Within r²SCAN, InAl$_{5}$Sb$_{6}$ in P3m1 (remark: doubtful) is found to have a c-axis component of the lattice thermal conductivity tensor at 300 K of 11.87 W/m·K.